First-principles data

| compound | case | method | remark | result |
|---|---|---|---|---|
| a-Si$_3$N$_4$ slab terminated by NH$_2$ (4.3 nm⁻²) and NH (4.3 nm⁻²) | acetylacetone (enol) adsorbed, 1.16 nm² of surface per supercell | transition-state theory on ωB97M-V//r²SCAN+rVV10 | not checked against measurements; one patch of a glass that a learned potential made; the slab has a lower form | molecular desorption activation energy from the local Arrhenius slope at 250 °C 0.65 eV; lg(k$_{des}$/s⁻¹), molecular desorption, T = 150 °C 9.6; lg(k$_{des}$/s⁻¹), molecular desorption, T = 250 °C 11.1; lg(k$_{des}$/s⁻¹), molecular desorption, T = 350 °C 12.1; lg(k$_{des}$/s⁻¹), molecular desorption, T = 450 °C 12.8 |
| TiN(100) (clean surface) | MoO2Cl2 adsorbed on a full inhibitor layer of butanal (bound by butanal → C4H7O* + ½ H2; 5.6 per nm²), less one molecule per cell,, 1.78 nm² of surface per supercell | transition-state theory on rev-vdW-DF2//r²SCAN+rVV10 | not checked against measurements; with estimated vibrations | molecular desorption activation energy from the local Arrhenius slope at 400 °C 1.42 eV; lg(k$_{des}$/s⁻¹), molecular desorption, T = 250 °C 5.4; lg(k$_{des}$/s⁻¹), molecular desorption, T = 400 °C 8.5; lg(k$_{des}$/s⁻¹), molecular desorption, T = 550 °C 10.4 |
| dried a-SiO$_2$ substrate with strained Si exposed at the surface and free OH at 1.4 groups/nm² | MoO2Cl2 adsorbed on a full inhibitor layer of (dimethylamino)trimethylsilane (bound by SiMe3(NMe2) → SiC3H9* + C2H6N*; 0.7 per nm²), 1.45 nm² of surface per supercell | transition-state theory on optB88-vdW//r²SCAN+rVV10 | not checked against measurements; one patch of a glass that a learned potential made; the slab has a lower form; with estimated vibrations | molecular desorption activation energy from the local Arrhenius slope at 400 °C 0.86 eV; lg(k$_{des}$/s⁻¹), molecular desorption, T = 250 °C 8.1; lg(k$_{des}$/s⁻¹), molecular desorption, T = 400 °C 10.0; lg(k$_{des}$/s⁻¹), molecular desorption, T = 550 °C 11.2 |
| pristine W(110) | MoF6 adsorbed on a full inhibitor layer of 3-hexyne (bound by hexyne → C6H9* + ½ H2; 3.4 per nm²), 1.48 nm² of surface per supercell | transition-state theory on optB88-vdW//r²SCAN+rVV10 | not checked against measurements; each molecule is taken to wait as the bound ion; the adsorbed precursor is ionized, so this holds only at about one per cell; with estimated vibrations | molecular desorption activation energy from the local Arrhenius slope at 400 °C 1.15 eV; lg(k$_{des}$/s⁻¹), molecular desorption, T = 250 °C 4.2; lg(k$_{des}$/s⁻¹), molecular desorption, T = 400 °C 6.7; lg(k$_{des}$/s⁻¹), molecular desorption, T = 550 °C 8.2 |
| pristine Cu(111) | HfCl4 adsorbed on a full inhibitor layer of acetylacetone (enol) (bound by Hacac → C5H7O2* + ½ H2; 2.7 per nm²), 1.48 nm² of surface per supercell | transition-state theory on optB88-vdW//r²SCAN+rVV10 | not checked against measurements; the inhibitors move aside, over an unknown barrier; with estimated vibrations | molecular desorption activation energy from the local Arrhenius slope at 250 °C 1.79 eV; lg(k$_{des}$/s⁻¹), molecular desorption, T = 150 °C -4.5; lg(k$_{des}$/s⁻¹), molecular desorption, T = 250 °C -0.4; lg(k$_{des}$/s⁻¹), molecular desorption, T = 350 °C 2.3 |
| amorphous Ta2O5 with 4.7 OH per nm² | MoCl5 adsorbed on a full inhibitor layer of acetic acid (bound by AcOH + OH* → C2H3O2* + H2O; 3.9 per nm²), less one molecule per cell,, 1.27 nm² cell | transition-state theory on optB88-vdW//r²SCAN+rVV10 | not checked against measurements; one patch of a glass that a learned potential made; the slab has a lower form; with estimated vibrations | molecular desorption activation energy from the local Arrhenius slope at 400 °C 1.72 eV; lg(k$_{des}$/s⁻¹), molecular desorption, T = 250 °C 0.6; lg(k$_{des}$/s⁻¹), molecular desorption, T = 400 °C 4.4; lg(k$_{des}$/s⁻¹), molecular desorption, T = 550 °C 6.7 |
| a-HfO$_2$ with an OH site density of 6.7 sites/nm² | pivalic acid adsorbed, 1.19 nm² of surface per supercell | transition-state theory on r²SCAN+rVV10 | not checked against measurements; one patch of a glass that a learned potential made | molecular desorption activation energy from the local Arrhenius slope at 250 °C 1.50 eV; log10 A (s⁻¹), molecular desorption, 250 °C 18.2; lg(k$_{des}$/s⁻¹), molecular desorption, T = 150 °C 0.2; lg(k$_{des}$/s⁻¹), molecular desorption, T = 250 °C 3.7; lg(k$_{des}$/s⁻¹), molecular desorption, T = 350 °C 6.0; lg(k$_{des}$/s⁻¹), molecular desorption, T = 450 °C 7.6 |
| pristine Ru(0001) | tetrakis(dimethylamido)hafnium adsorbed on a full inhibitor layer of 2,2,6,6-tetramethyl-3,5-heptanedione (enol) (bound by Hthd → C11H19O2* + ½ H2; 1.9 per nm²), less one molecule per cell,, 1.57 nm² of surface per supercell | transition-state theory on optB88-vdW//r²SCAN+rVV10 | not checked against measurements; with estimated vibrations | molecular desorption activation energy from the local Arrhenius slope at 250 °C 1.47 eV; lg(k$_{des}$/s⁻¹), molecular desorption, T = 150 °C 6.0; lg(k$_{des}$/s⁻¹), molecular desorption, T = 250 °C 9.4; lg(k$_{des}$/s⁻¹), molecular desorption, T = 350 °C 11.7 |
| TiC(100) (clean surface) | MoF6 adsorbed, 1.21 nm² of surface per supercell | transition-state theory on optB88-vdW//r²SCAN+rVV10 | not checked against measurements | molecular desorption activation energy from the local Arrhenius slope at 250 °C 2.54 eV; lg(k$_{des}$/s⁻¹), molecular desorption, T = 150 °C -12.0; lg(k$_{des}$/s⁻¹), molecular desorption, T = 250 °C -6.2; lg(k$_{des}$/s⁻¹), molecular desorption, T = 350 °C -2.2; lg(k$_{des}$/s⁻¹), molecular desorption, T = 450 °C 0.6 |
| a-Al$_2$O$_3$ with an OH site density of 7.2 sites/nm² | MoO2Cl2 adsorbed on a full inhibitor layer of ethanol (bound by EtOH + OH* → C2H5O* + H2O; 5.4 per nm²), 1.11 nm² of surface per supercell | transition-state theory on r²SCAN+rVV10 | not checked against measurements; one patch of a glass that a learned potential made; the slab has a lower form; with estimated vibrations | molecular desorption activation energy from the local Arrhenius slope at 400 °C 0.89 eV; log10 A (s⁻¹), molecular desorption, 400 °C 18.2; lg(k$_{des}$/s⁻¹), molecular desorption, T = 250 °C 9.6; lg(k$_{des}$/s⁻¹), molecular desorption, T = 400 °C 11.6; lg(k$_{des}$/s⁻¹), molecular desorption, T = 550 °C 12.7 |
| pristine Pt(111) | MoCl5 adsorbed on a full inhibitor layer of ethanol (bound by EtOH → C2H5O* + ½ H2; 4.2 per nm²), less one molecule per cell,, 1.67 nm² of surface per supercell | transition-state theory on optB88-vdW//r²SCAN+rVV10 | not checked against measurements; with estimated vibrations | molecular desorption activation energy from the local Arrhenius slope at 400 °C 1.38 eV; lg(k$_{des}$/s⁻¹), molecular desorption, T = 250 °C 4.9; lg(k$_{des}$/s⁻¹), molecular desorption, T = 400 °C 7.8; lg(k$_{des}$/s⁻¹), molecular desorption, T = 550 °C 9.7 |
| amorphous WO3 with 4.1 OH per nm² (a model of tungsten's native oxide) | HfCl4 adsorbed on a full inhibitor layer of (dimethylamino)trimethylsilane (bound by SiMe3(NMe2) + H* → SiC3H9* + C2H7N; 2.7 per nm²), less one molecule per cell,, 1.46 nm² cell | transition-state theory on rev-vdW-DF2//r²SCAN+rVV10 | not checked against measurements; one patch of a glass that a learned potential made; with estimated vibrations | molecular desorption activation energy from the local Arrhenius slope at 250 °C 0.88 eV; lg(k$_{des}$/s⁻¹), molecular desorption, T = 150 °C 7.2; lg(k$_{des}$/s⁻¹), molecular desorption, T = 250 °C 9.2; lg(k$_{des}$/s⁻¹), molecular desorption, T = 350 °C 10.6 |
| pristine Mo(110) | HfI4 adsorbed, 1.12 nm² of surface per supercell | transition-state theory on optB88-vdW//r²SCAN+rVV10 | not checked against measurements | molecular desorption activation energy from the local Arrhenius slope at 250 °C 4.88 eV; lg(k$_{des}$/s⁻¹), molecular desorption, T = 150 °C -40.5; lg(k$_{des}$/s⁻¹), molecular desorption, T = 250 °C -29.4; lg(k$_{des}$/s⁻¹), molecular desorption, T = 350 °C -21.9; lg(k$_{des}$/s⁻¹), molecular desorption, T = 450 °C -16.4 |
| a-TiO$_2$ with an OH site density of 4.1 sites/nm² | HfCl4 adsorbed on a full inhibitor layer of acetylacetone (enol) (bound by Hacac + OH* → C5H7O2* + H2O; 2.0 per nm²), 1.46 nm² of surface per supercell | transition-state theory on r²SCAN+rVV10 | not checked against measurements; one patch of a glass that a learned potential made; with estimated vibrations | molecular desorption activation energy from the local Arrhenius slope at 250 °C 1.89 eV; log10 A (s⁻¹), molecular desorption, 250 °C 18.4; lg(k$_{des}$/s⁻¹), molecular desorption, T = 150 °C -4.1; lg(k$_{des}$/s⁻¹), molecular desorption, T = 250 °C 0.2; lg(k$_{des}$/s⁻¹), molecular desorption, T = 350 °C 3.1 |